When monoclinic NaCuMgTiO4 (#11) is calculated with r2SCAN+U, of the electrons alone, at long wavelengths, the birefringence is 0.290 and the index of refraction is 2.137.
We ran DFT (r2SCAN) on ZnTaO3 (P-1) and found that its bulk modulus is 161 GPa.
When rhombohedral GeSb2PTeI3 (01-18) (#160) is calculated with r2SCAN+rVV10, the γ_surf is 0.3 J m⁻².
When orthorhombic AuAlTe2 (#72) (temperature: 300) is calculated with Boltzmann equation in PET-MAD, on a structure that the potential relaxed and DFT didn't, the fractional contribution of the wave-like channel to κ_ph at room temperature from the BTE using a machine-learning potential (MLP) is 4.17 %, the τ_4ph⁻¹/τ_tot⁻¹ for heat-carrying phonons at room temperature (machine-learned potential, Boltzmann equation) is 19.2 %, the Λ_50 at room temperature (phonon BTE, MLIP) is 8.0 nm, the κ_ph(300 K) along a from Boltzmann transport with a machine-learned force field is 1.40 W m-1 K-1, the lattice contribution to the thermal conductivity along b at room temperature (Boltzmann transport, ML interatomic potential) is 0.34 W m-1 K-1 and the c-axis lattice thermal conductivity at room temperature from the Boltzmann transport equation with a machine-learned potential is 1.80 W m-1 K-1.
When monoclinic RbCrVO3F3 (#9) is calculated with r2SCAN+U, the volume is 14 Å³/atom.
We ran AMSET (on r2SCAN's bands) on tetragonal ZnSiSe3 (#122) (wavelength: 355, thickness: 2000, diameter: 50, bias: 3, gap: HSE06, bands: semilocal) and found that its electron mobility in the photodiode is 94.7 cm²/(V s) and its photodiode hole mobility μ_h is 7.8 cm²/(V s).
We ran hybrid DFT (HSE06) on Li5Au3Ti4O12 (C2/m) and found that its magnetization M is 0.0 μB per atom.
When orthorhombic KNaAl2Sb8 (#31) is calculated with r2SCAN+rVV10, the bulk modulus is 26 GPa.
When In2GaAlSe4 (P3m1) is calculated with DD-RSH-CAM with spin-orbit coupling, the calculated excess of the smallest direct bandgap over the fundamental bandgap at the DD-RSH-CAM level is 0.00 eV.
When tetragonal inverse spinel Mg2SnO4 is calculated with DFT (r2SCAN), the volume is 12 Å³/atom.
When CdGaAsS (Pmn21) (wavelength: 530, thickness: 600, diameter: 10, bias: 0.5, gap: HSE06, bands: semilocal, shift: -0.17) is calculated with a photodiode's simulation (drift-diffusion from r2SCAN+rVV10 and HSE06, with an input set by hand) (remark: with an input set by hand), the photodiode 3 dB bandwidth is 75.63 GHz, the QE (λ = 530 nm) is 96 %, the product of 3 dB bandwidth and QE is 72.89 GHz and the saturation photocurrent density is 10009.0 A/cm².
We ran DFT (PBEsol) on rhombohedral Ca2Lu3N4 (#166) and found that its modulus of rigidity (G) is 36 GPa and its tensile modulus is 94 GPa.
We ran DFT (r2SCAN) on tetragonal Sc4ZrAu5 (1 0 1) (#83) and found that its WF is 3.4 eV.
When orthorhombic AgAlTeSe (#24) is calculated with r2SCAN+rVV10, the ΔE_f is -0.5 eV per atom.
When Ba3C4N2 (P21/c) (temperature: 900, bands: hse06, carriers: electrons, doping: 19) is calculated with strained cells' stresses (r2SCAN), the longitudinal modulus C_L as entered in AMSET is 81 GPa.
When cubic NaSc3O3N (#221) is calculated with DFT (r2SCAN), the volume is 11 Å³/atom.